Simulation summary

CuAu-ordered GaAlAs2 (space group P-4m2) by DFT-LDA => computed band gap 1.03 eV
V2NbSi2 (space group P4/mbm) by r²SCAN => density 5.963 g/cm³, mean distance to the nearest neighbour 2.462 Å, lattice constant a 6.582 Å, lattice constant c 3.226 Å, mean distance from the V site to its 6 nearest neighbours 2.528 Å
InB3N4 (space group P-43m) by RS-DDH => computed band gap 4.83 eV
Sr2Ga2Al2TeS7 (space group Cm), +1.2% uniaxial strain along [100] by r²SCAN0 => computed band gap 4.70 eV
TiNH (space group F-43m) by HSE03 (remark: without LO-TO splitting) => highest zone-center phonon 1154 cm-1
Pd2Si3 (space group P63/mmc) by AM05 => computed band gap 0.00 eV
magnesium nitride (space group R-3c) by GGA-PBEsol => computed band gap 1.24 eV [observed: Mg3N2 (anti-bixbyite, Ia-3): band gap 2.8 eV]
HfPdGa (space group P-6m2) by PBEsol+SOC => density of states within about 0.2 eV of the Fermi level 0.600 states/eV per atom, mean Fermi velocity 4.604 10⁵ m/s